First-principles data

- fcc Ir (001) surface, 11.6 Å film: AM05 density of states within about 0.2 eV of the Fermi energy 0.998 states/eV per atom